Simulation summary

| formula | space group | method | remark | cell volume per atom [Å³ per atom] |
|---|---|---|---|---|
| In2BiSb | P4mm | r²SCAN | doubtful: it relaxed to a cell whose proportions differ from the given one's by over 8% | 30.9 |